First-principles data

4H-carborundum (space group P63mc), niobium-for-carbon substitution (Nb_{C}), substitutional site 2a, coordination number 4 with Si ligands, mean bond length at the site 1.89 Å / r2SCAN meta-GGA / distance from the Nb atom to its nearest neighbour, C (charge -1) 2.26 Å / displacement of the Nb atom from the lattice site (charge -1) 0.99 Å